transition-state theory on r2SCAN+rVV10 predicts that the reaction Si-C + CH3OH → Si-OCH3 + H-C of one molecule with one Si-C bond in amorphous SiBCN with 8% H (modelled as Si28B24N54C8H10) (at one 1.9 Å bond picked as typical, with the attacked Si bonded to 2 N and 2 C, and the leaving C to 2 B and 2 Si at angles of 95°, 115° and 130° to the bond) (remark: not checked against measurements; the glass is a bond-switching model; other bonds change too; this glass's gap and easiest reactions may be those of defects; includes the molecule's move from another atom, where it may react more easily; the attacked bond doesn't fully break; no tunnelling or back reaction) has a lg k at 400 °C (rate constant k in s⁻¹, reactant molecule already beside the bond) of -7.1 and a lg k at 900 °C (rate constant k in s⁻¹, reactant molecule already beside the bond) of 0.8. BEEF-vdW + harmonic transition-state theory on rescaled rev-vdW-DF2 geometries and vibrations gives inward N diffusion at the FM Co(0001) surface (4.2 N/nm² adlayer (2/cell), weakest-bound atom, subsurface ≤ 2.15 Å deep → 2.15–4.3 Å deep, most stable site of each range, rest on the surface) (remark: not checked against measurements) a rate constant at 200 °C expressed as log₁₀(k/s⁻¹) of -2.0, a rate constant at 300 °C expressed as log₁₀(k/s⁻¹) of 0.6 and a rate constant at 400 °C expressed as log₁₀(k/s⁻¹) of 2.5. BEEF-vdW + harmonic transition-state theory on rescaled rev-vdW-DF2 geometries and vibrations gives inward diffusion of H at the Si-terminated hexagonal MoSi2(10-11) surface (the most weakly bound atom of an adsorbed layer of 9.8 H atoms/nm² (7 per cell), with the others left on the surface, from its most stable site up to 2.15 Å deep to that 2.15 to 4.3 Å deep, no tunneling) (remark: not checked against measurements) a rate constant at 200 °C expressed as log₁₀(k/s⁻¹) of 7.1, a rate constant at 300 °C expressed as log₁₀(k/s⁻¹) of 8.1 and a rate constant at 400 °C expressed as log₁₀(k/s⁻¹) of 8.9. transition-state theory on r2SCAN+rVV10 gives the reaction Si-N + HCl → Si-Cl + H-N of one molecule with one Si-N bond in Si4O5N2 glass (one representative bond, length 1.71 Å, reacting Si center with 1 O and 3 N neighbors, departing N with 3 Si at 113° and 119° relative to the bond) (remark: not checked against measurements; a learned potential made the glass; may be several orders of magnitude too high; the highest of 2 saddles; the attacked bond doesn't fully break; no tunnelling or back reaction) a lg k at 25 °C (rate constant k in s⁻¹, reactant molecule already beside the bond) of -8.4 and a common logarithm of the rate per bond in s⁻¹ at sorption equilibrium with 1 bar of gas at 25 °C of -17.8. r2SCAN+rVV10 + harmonic transition-state theory on rescaled rev-vdW-DF2 geometries and vibrations gives boron ingress at the (10-11) face of ruthenium (1.5 B nm⁻², initial state: lowest-energy site ≤ 2.15 Å deep, final state: lowest-energy site 2.15–4.3 Å deep) (remark: not checked against measurements; a host atom moved far off its site) a rate constant at 200 °C expressed as log₁₀(k/s⁻¹) of -12.9, a rate constant at 300 °C expressed as log₁₀(k/s⁻¹) of -8.5 and a rate constant at 400 °C expressed as log₁₀(k/s⁻¹) of -5.3. RPBE + harmonic transition-state theory on rescaled rev-vdW-DF2 geometries and vibrations gives inward diffusive transport of F at the mixed Co–Si termination of CoSi(100) (4 F adatoms per cell (5.1 per nm²), the least tightly bound one going from its lowest-energy adsorbed state to its lowest-energy absorbed state up to 2.15 Å deep, the rest staying on the surface) (remark: not checked against measurements; the saddle leads to a state with another adatom moved) a rate constant at 200 °C expressed as log₁₀(k/s⁻¹) of -40.2, a rate constant at 300 °C expressed as log₁₀(k/s⁻¹) of -31.1 and a rate constant at 400 °C expressed as log₁₀(k/s⁻¹) of -24.7. RPBE + harmonic transition-state theory on rescaled rev-vdW-DF2 geometries and vibrations gives near-surface P out-diffusion in Pd(111) (1.7 P atoms/nm², from the most stable subsurface site within 2.15 Å of the surface to the most stable surface site) (remark: not checked against measurements) a rate constant at 200 °C expressed as log₁₀(k/s⁻¹) of 0.1, a rate constant at 300 °C expressed as log₁₀(k/s⁻¹) of 2.3 and a rate constant at 400 °C expressed as log₁₀(k/s⁻¹) of 3.9. r2SCAN+rVV10 + harmonic transition-state theory on rescaled rev-vdW-DF2 geometries and vibrations predicts that S out-diffusion at Si-terminated Mo3Si(110) (S areal density 1.5 nm⁻², from the energetically preferred site 2.15–4.3 Å below the surface to that in the top 2.15 Å) (remark: not checked against measurements; metastable, as a structure with a displaced host atom lies over 1 eV lower) has a rate constant at 200 °C expressed as log₁₀(k/s⁻¹) of 2.3, a rate constant at 300 °C expressed as log₁₀(k/s⁻¹) of 4.1 and a rate constant at 400 °C expressed as log₁₀(k/s⁻¹) of 5.4. RPBE + harmonic transition-state theory on rescaled rev-vdW-DF2 geometries and vibrations gives diffusion of subsurface B toward the Al/Rh-terminated RhAl(110) surface (1.3 B atoms/nm², from the most stable subsurface site within 2.15 Å of the surface to the most stable surface site) (remark: not checked against measurements; run without spin, though it may be magnetic) a rate constant at 200 °C expressed as log₁₀(k/s⁻¹) of 12.2, a rate constant at 300 °C expressed as log₁₀(k/s⁻¹) of 12.3 and a rate constant at 400 °C expressed as log₁₀(k/s⁻¹) of 12.4. transition-state theory on r2SCAN+rVV10 gives the reaction S-S + H2O → S-OH + H-S of one molecule with one S-S bond in amorphous GeS2 (at one 2.06 Å bond picked as typical, with the attacked S bonded to 1 S and 1 Ge, and the leaving S to 1 S and 1 Ge at an angle of 102° to the bond) (remark: not checked against measurements; a learned potential made the glass; may be several orders of magnitude too high; the highest of 2 saddles; no tunnelling or back reaction) a lg k at 25 °C (rate constant k in s⁻¹, reactant molecule already beside the bond) of -36.0 and a common logarithm of the rate per bond in s⁻¹ at sorption equilibrium with 1 bar of gas at 25 °C of -38.3. transition-state theory on r2SCAN+rVV10 predicts that the reaction Al-O + HBr → Al-Br + H-O of one molecule with one Al-O bond in Al2SiO5 glass (a single bond of length 2.09 Å selected for low TS energy, target Al bound to 5 O, departing O bound to 1 Si plus 2 Al at 92° and 132° from the bond) (remark: not checked against measurements; a learned potential made the glass; the search is unsure in glasses with a metal; no tunnelling or back reaction) has a lg k at 400 °C (rate constant k in s⁻¹, reactant molecule already beside the bond) of 6.9, a common logarithm of the rate per bond in s⁻¹ at sorption equilibrium with 1 bar of gas at 400 °C of 3.8, a lg k at 900 °C (rate constant k in s⁻¹, reactant molecule already beside the bond) of 9.2 and a common logarithm of the rate per bond in s⁻¹ at sorption equilibrium with 1 bar of gas at 900 °C of 4.4. r2SCAN+rVV10 + harmonic transition-state theory on rescaled rev-vdW-DF2 geometries and vibrations predicts that inward diffusive transport of O at the mixed Si–Ti termination of Ti5Si3(0001) (2.1 O nm⁻², initial state: lowest-energy site ≤ 2.15 Å deep, final state: lowest-energy site 2.15–4.3 Å deep) (remark: not checked against measurements; the slab may have a lower magnetic state) has a rate constant at 200 °C expressed as log₁₀(k/s⁻¹) of -16.8, a rate constant at 300 °C expressed as log₁₀(k/s⁻¹) of -11.6 and a rate constant at 400 °C expressed as log₁₀(k/s⁻¹) of -8.0. BEEF-vdW + harmonic transition-state theory on rescaled rev-vdW-DF2 geometries and vibrations gives inward diffusive transport of O at the mixed Si–Ti termination of TiSi(210) (axes b < c < a, the most weakly bound atom of an adsorbed layer of 10.3 O atoms/nm² (10 per cell), with the others left on the surface, from its most stable site up to 2.15 Å deep to that 2.15 to 4.3 Å deep) (remark: not checked against measurements) a rate constant at 200 °C expressed as log₁₀(k/s⁻¹) of -17.9, a rate constant at 300 °C expressed as log₁₀(k/s⁻¹) of -12.5 and a rate constant at 400 °C expressed as log₁₀(k/s⁻¹) of -8.7. transition-state theory on r2SCAN+rVV10 gives the reaction Nb-O + NH3 → Nb-NH2 + H-O of one molecule with one Nb-O bond in Nb2O5 glass (one bond chosen for a low-lying TS, d(Nb–O) = 3.39 Å, ∠Nb–O–Nb = 113° and 134° from this bond, 5 O on the attacked Nb, 2 Nb on the leaving O) (remark: not checked against measurements; a learned potential made the glass; other bonds change too; may be several orders of magnitude too high; the search is unsure in glasses with a metal; includes the molecule's move from another atom, where it may react more easily; the attacked bond doesn't fully break; no tunnelling or back reaction) a lg k at 25 °C (rate constant k in s⁻¹, reactant molecule already beside the bond) of -2.0. rev-vdW-DF2 + harmonic transition-state theory gives inward diffusion of O at the Ni-terminated δ-Ni2Si(100) surface (axes b < a < c, the most weakly bound atom of an adsorbed layer of 9.6 O atoms/nm² (5 per cell), with the others left on the surface, from its most stable site on the surface to that up to 2.15 Å deep) (remark: not checked against measurements; metastable, as a structure with another adatom moved lies lower; magnetic, but relaxed without spin; the highest saddle may be that of a move along the surface; the saddle leads to a state with another adatom moved) a rate constant at 200 °C expressed as log₁₀(k/s⁻¹) of 6.3, a rate constant at 300 °C expressed as log₁₀(k/s⁻¹) of 7.5 and a rate constant at 400 °C expressed as log₁₀(k/s⁻¹) of 8.4.